{"formula": "RbAu(IO3)4", "sg": "C2", "xc": "DFT-r2SCAN", "density of states effective mass for electrons [m0]": 9.9, "300 K effective density of conduction-band states NC [per cm³]": 7.9e+20, "gap to the next-higher conduction band [eV]": 1.08, "mh [m0]": 12, "effective hole mass for density of states calculations [m0]": 12, "effective valence band density of states (300 K) [per cm³]": 1e+21}
{"formula": "BaHgO2", "sg": "P6322", "xc": "DFT-r2SCAN", "density of states effective mass for electrons [m0]": 0.60, "300 K effective density of conduction-band states NC [per cm³]": 1.2e+19, "gap to the next-higher conduction band [eV]": 0.26, "mh [m0]": 2.5, "effective hole mass for density of states calculations [m0]": 4.4, "effective valence band density of states (300 K) [per cm³]": 2.4e+20}
{"formula": "SrAu(SeO3)2", "sg": "C2/c", "xc": "DFT-r2SCAN", "density of states effective mass for electrons [m0]": 12, "300 K effective density of conduction-band states NC [per cm³]": 1e+21, "energy of the next same-spin conduction band above the lowest conduction band [eV]": 0.00, "mh [m0]": 45, "effective hole mass for density of states calculations [m0]": 17, "effective valence band density of states (300 K) [per cm³]": 1.8e+21}
{"formula": "C15H9F5N2O3", "sg": "P-1", "xc": "r²SCAN+rVV10", "density of states effective mass for electrons [m0]": 17, "300 K effective density of conduction-band states NC [per cm³]": 1.7e+21, "gap to the next-higher conduction band [eV]": 0.06, "mh [m0]": 3.0, "effective hole mass for density of states calculations [m0]": 3.7, "effective valence band density of states (300 K) [per cm³]": 1.8e+20}
{"formula": "Rb2CuMgCl5", "sg": "Cmc21", "xc": "r²SCAN+rVV10", "density of states effective mass for electrons [m0]": 0.43, "300 K effective density of conduction-band states NC [per cm³]": 7e+18, "gap to the next-higher conduction band [eV]": 0.84, "mh [m0]": 4.6, "effective hole mass for density of states calculations [m0]": 7.3, "effective valence band density of states (300 K) [per cm³]": 5e+20}
{"formula": "C10H12N6O", "sg": "C2/c", "xc": "r²SCAN+rVV10", "density of states effective mass for electrons [m0]": 9.0, "300 K effective density of conduction-band states NC [per cm³]": 6.7e+20, "gap to the next-higher conduction band [eV]": 0.33, "mh [m0]": 5.8, "effective hole mass for density of states calculations [m0]": 7.1, "effective valence band density of states (300 K) [per cm³]": 4.7e+20}
{"formula": "CsScTe2", "sg": "R-3m", "xc": "r²SCAN+rVV10", "density of states effective mass for electrons [m0]": 1.5, "300 K effective density of conduction-band states NC [per cm³]": 4.8e+19, "gap to the next-higher conduction band [eV]": 1.11, "mh [m0]": 0.45, "effective hole mass for density of states calculations [m0]": 0.99, "effective valence band density of states (300 K) [per cm³]": 2.5e+19}
{"formula": "Rb2MgSnCl6", "sg": "Fm-3m", "xc": "r²SCAN+rVV10", "density of states effective mass for electrons [m0]": 1.2, "300 K effective density of conduction-band states NC [per cm³]": 3.5e+19, "gap to the next-higher conduction band [eV]": 1.15, "mh [m0]": 1.5, "effective hole mass for density of states calculations [m0]": 7.0, "effective valence band density of states (300 K) [per cm³]": 4.7e+20}
{"formula": "Ba2PdBr6", "sg": "P21/c", "xc": "r²SCAN+rVV10", "density of states effective mass for electrons [m0]": 14, "300 K effective density of conduction-band states NC [per cm³]": 1.3e+21, "gap to the next-higher conduction band [eV]": 0.00, "mh [m0]": 6.4, "effective hole mass for density of states calculations [m0]": 4.9, "effective valence band density of states (300 K) [per cm³]": 2.7e+20}
{"formula": "NpCm2O6", "sg": "P-3m1", "xc": "DFT-r2SCAN", "density of states effective mass for electrons [m0]": 9.9, "300 K effective density of conduction-band states NC [per cm³]": 7.8e+20, "energy of the next same-spin conduction band above the lowest conduction band [eV]": 0.14, "mh [m0]": 8.4, "effective hole mass for density of states calculations [m0]": 10, "effective valence band density of states (300 K) [per cm³]": 8.2e+20}
{"formula": "Ba3P2O", "sg": "Pbam", "xc": "r²SCAN+rVV10", "density of states effective mass for electrons [m0]": 1.7, "300 K effective density of conduction-band states NC [per cm³]": 5.5e+19, "gap to the next-higher conduction band [eV]": 0.03, "mh [m0]": 0.66, "effective hole mass for density of states calculations [m0]": 1.2, "effective valence band density of states (300 K) [per cm³]": 3.1e+19}
{"formula": "C2H3KN8O2", "sg": "P-1", "xc": "r²SCAN+rVV10", "density of states effective mass for electrons [m0]": 3.6, "300 K effective density of conduction-band states NC [per cm³]": 1.7e+20, "gap to the next-higher conduction band [eV]": 0.14, "mh [m0]": 8.7, "effective hole mass for density of states calculations [m0]": 7.1, "effective valence band density of states (300 K) [per cm³]": 4.8e+20}